Computed values

Calculations on an ordered alloy formed by replacing 1 out of every 8 Ga atoms with Zn in GaAs [F-43m, cubic] (F-43m Ga7ZnAs8 cell, zero net charge, (111)[11-2] shear deformation with all other strains free to relax) with PBEsol yield a true shear stress (at 21% shear strain) of 4.22 GPa, a true shear stress (at 24.5% shear strain) of 4.58 GPa, a true shear stress (at 28% shear strain) of 4.84 GPa, a true shear stress (at 31.5% shear strain) of 4.93 GPa, a true shear stress (at 35% shear strain) of 4.83 GPa and a true shear stress (at 38.5% shear strain) of 4.61 GPa.

Calculations on Mo [Im-3m] (in shear on (110) along [1-11], other stresses relaxed) with r²SCAN yield a true shear stress (at 18.8% shear strain) of 16.4 GPa, a true shear stress (at 21% shear strain) of 16.1 GPa and a true shear stress (at 24.5% shear strain) of 14.8 GPa.

Calculations on W [Im-3m, cubic] (fully relaxed (112)[11-1] shear deformation) with PBEsol yield a true shear stress (at 1.4% shear strain) of 2.29 GPa, a true shear stress (at 3.5% shear strain) of 5.70 GPa, a true shear stress (at 7% shear strain) of 10.9 GPa, a true shear stress (at 10.5% shear strain) of 15.1 GPa, a true shear stress (at 14% shear strain) of 18.2 GPa and a true shear stress (at 17.5% shear strain) of 20.3 GPa.

With r²SCAN, we obtain for LiTaO3 [R3c, rhombohedral] (LiNbO3 structure, sheared on the (0001) plane in the [1-100] direction, all other stresses zero) a true shear stress (at 1.4% shear strain) of 1.35 GPa, a true shear stress (at 3.5% shear strain) of 3.25 GPa, a true shear stress (at 7% shear strain) of 5.90 GPa, a true shear stress (at 10.5% shear strain) of 7.80 GPa, a true shear stress (at 12.2% shear strain) of 8.31 GPa and a true shear stress (at 14% shear strain) of 8.54 GPa.

With RPBE, we obtain for an ordered alloy formed by replacing 1 out of every 16 Si atoms with In in Si [Fd-3m, cubic] (F-43m Si15In cell, zero net charge, (111)[11-2] shear deformation with all other strains free to relax) a true shear stress (at 1.4% shear strain) of 0.47 GPa, a true shear stress (at 3.5% shear strain) of 1.18 GPa, a true shear stress (at 7% shear strain) of 2.42 GPa, a true shear stress (at 10.5% shear strain) of 3.60 GPa, a true shear stress (at 14% shear strain) of 4.55 GPa and a true shear stress (at 17.5% shear strain) of 5.26 GPa.

Calculations on NiSi [Pnma, orthorhombic] (MnP prototype, b < a < c setting, pure shear stress on (010) along [100], other strains free to relax) with PBEsol (remark: not well converged with the k-mesh, so an early peak may not be real) yield a true shear stress (at 1.4% shear strain) of 1.95 GPa, a true shear stress (at 3.5% shear strain) of 4.82 GPa, a true shear stress (at 7% shear strain) of 9.27 GPa, a true shear stress (at 10.5% shear strain) of 12.9 GPa, a true shear stress (at 12.2% shear strain) of 14.2 GPa and a true shear stress (at 14% shear strain) of 14.9 GPa.

Calculations on an ordered alloy with Ga on 1 of 4 In sites in InP [F-43m] (neutral In3GaP4 cell of symmetry P-43m, in shear on (111) along [11-2], other stresses relaxed) with RPBE yield a true shear stress (at 1.4% shear strain) of 0.38 GPa, a true shear stress (at 3.5% shear strain) of 0.91 GPa, a true shear stress (at 7% shear strain) of 1.73 GPa, a true shear stress (at 10.5% shear strain) of 2.43 GPa, a true shear stress (at 14% shear strain) of 3.03 GPa and a true shear stress (at 17.5% shear strain) of 3.52 GPa.

With PBEsol, we obtain for C [Fd-3m, cubic] (fully relaxed (111)[11-2] shear deformation) a true shear stress (at 21% shear strain) of 78.9 GPa, a true shear stress (at 24.5% shear strain) of 85.1 GPa, a true shear stress (at 28% shear strain) of 89.3 GPa, a true shear stress (at 31.5% shear strain) of 92.3 GPa, a true shear stress (at 32.6% shear strain) of 92.7 GPa and a true shear stress (at 33.2% shear strain) of 92.7 GPa.

Calculations on RuAl [Pm-3m, cubic] (sheared along [001] on the (110) plane with hydrostatic pressure held at 8 GPa, remaining stresses relaxed, stress and strain referenced to the hydrostatically compressed crystal) with RPBE (remark: past the first instability in r2SCAN) yield a true shear stress (at 21% shear strain) of 18.7 GPa, a true shear stress (at 24.5% shear strain) of 18.7 GPa and a true shear stress (at 28% shear strain) of 18.3 GPa.

With PBEsol, we obtain for SiC [P63mc] (4H polytype, in shear on (10-11) along [-12-10], other stresses relaxed) a true shear stress (at 1.4% shear strain) of 2.64 GPa, a true shear stress (at 3.5% shear strain) of 6.56 GPa, a true shear stress (at 7% shear strain) of 12.9 GPa, a true shear stress (at 10.5% shear strain) of 18.7 GPa, a true shear stress (at 14% shear strain) of 24.0 GPa and a true shear stress (at 17.5% shear strain) of 28.3 GPa.

With PBEsol, we obtain for Ir [Fm-3m, cubic] (sheared along [11-2] on the (111) plane with hydrostatic pressure held at 4 GPa, remaining stresses relaxed, stress and strain referenced to the hydrostatically compressed crystal) a true shear stress (at 1.4% shear strain) of 3.08 GPa, a true shear stress (at 3.5% shear strain) of 7.49 GPa, a true shear stress (at 7% shear strain) of 14.0 GPa and a true shear stress (at 10.5% shear strain) of 18.8 GPa.

Calculations on WSi2 [I4/mmm, tetragonal] (C11b-type, sheared along [100] on the (001) plane, remaining stresses relaxed to zero) with RPBE yield a true shear stress (at 21% shear strain) of 33.6 GPa.

With RPBE, we obtain for TaN [Fm-3m, cubic] (fully relaxed (110)[1-10] shear deformation) (remark: in r2SCAN the structure is unstable, or nearly so, even before it's strained) a true shear stress (at 1.4% shear strain) of 3.86 GPa, a true shear stress (at 3.5% shear strain) of 8.87 GPa, a true shear stress (at 7% shear strain) of 14.4 GPa, a true shear stress (at 10.5% shear strain) of 17.7 GPa, a true shear stress (at 12.2% shear strain) of 18.5 GPa and a true shear stress (at 14% shear strain) of 18.7 GPa.

Calculations on an ordered alloy formed by replacing 1 out of every 8 Al atoms with In in AlN [P63mc, hexagonal] (wurtzite, charge-neutral Al7InN8 supercell, space group P3m1, (10-10)[-12-10] shear, other stress components relaxed) with RPBE yield a true shear stress (at 21% shear strain) of 16.2 GPa, a true shear stress (at 22.8% shear strain) of 16.4 GPa, a true shear stress (at 24.5% shear strain) of 16.2 GPa, a true shear stress (at 25.4% shear strain) of 16.0 GPa, a true shear stress (at 26.2% shear strain) of 15.5 GPa and a true shear stress (at 28% shear strain) of 13.8 GPa.

With RPBE, we obtain for an ordered alloy formed by replacing 1 out of every 2 Ge atoms with Si in Ge [Fd-3m, cubic] (F-43m GeSi cell, zero net charge, (111)[11-2] shear deformation with all other strains free to relax) a true shear stress (at 21% shear strain) of 6.25 GPa, a true shear stress (at 24.5% shear strain) of 6.41 GPa, a true shear stress (at 28% shear strain) of 6.51 GPa, a true shear stress (at 29.9% shear strain) of 6.55 GPa, a true shear stress (at 31.5% shear strain) of 6.53 GPa and a true shear stress (at 33.2% shear strain) of 6.41 GPa.

Calculations on Nb [Im-3m, cubic] (fully relaxed (001)[100] shear deformation) with PBEsol yield a true shear stress (at 1.4% shear strain) of 0.25 GPa, a true shear stress (at 3.5% shear strain) of 0.46 GPa, a true shear stress (at 4.4% shear strain) of 0.48 GPa, a true shear stress (at 5.2% shear strain) of 0.54 GPa, a true shear stress (at 7% shear strain) of 1.00 GPa and a true shear stress (at 10.5% shear strain) of 2.61 GPa.